| crystal | system | theory | remark | result |
|---|---|---|---|---|
| cubic zinc-blende AlN with 8.33% of the cations substituted by Mg and 8.33% by Sn | stress-free, Al₄₀Mg₄Sn₄N₄₈ SQS supercell, one configuration | r2SCAN+rVV10 | the same calculation in HSE06 missed its lab check | computed band-gap energy (counting any defect levels) 2.65 eV |
| 1L In₂S₂Se (α-In₂Se₃ prototype, bottom→top S-In-S-In-Se) | polar start, lower cation fourfold and upper cation sixfold coordinated, relaxed | DFT (LDA) | not checked against measurements; another form is lower than the polar one | computed band-gap energy 0.45 eV |
| antipolar orthorhombic Pbca ZrO₂ with a lanthanum cation fraction of 12.5% and a compensating oxygen-vacancy concentration of 3.12% of O sites | coherent with the (111) plane of the polar phase at +2% biaxial strain, in its own most stable orientation, one SQS supercell (Zr₂₈La₄O₆₂) | DFT (LDA) | not checked against measurements | computed band-gap energy (counting any defect levels) 3.55 eV |
| Be-doped rocksalt Zn₀.₆₇Mg₀.₃₃O with 4.17% of the cation sites substituted | stress-free, Zn₃₀Mg₁₆Be₂O₄₈ SQS supercell, one configuration | HSE06 on r2SCAN+rVV10 geometries | this method missed its lab check | computed band-gap energy (counting any defect levels) 3.58 eV |
| AgBiP₂Se₆ monolayer with the CuInP₂S₆ prototype structure | up-polarized, optimized from a polar initial structure | DFT-PBEsol | not checked against measurements | computed band-gap energy 1.41 eV |
| bilayer PbBr₂ of CdI₂ type with parallel layers in AbC/AbC stacking | stacking listed bottom to top, anions in uppercase | HSE06 on r2SCAN+rVV10 geometries | not checked against measurements | computed band-gap energy 3.50 eV |